Computed values

When SnSi3 (P2/m, #10) is calculated with HSE06, the theoretical energy band gap is 0.6 eV.

When NbCo4Al5 (P4/mmm, #123) is calculated with MACE-MPA-0 (machine-learned potential), the average volume per atom is 13 A^3/atom.

When ZrTi3Ta4Si4 (I4mm, #107) is calculated with r²SCAN+SOC, the density of states within about 0.4 eV of the Fermi energy is 0.500 states/eV per atom and the mixing energy relative to ZrTaSi and TiTaSi in the P4/nmm structure is 14.04 meV atom⁻¹.

When NaBiSTe (R3m, #160) is calculated with HSE06, the theoretical direct band gap is 2.087 eV.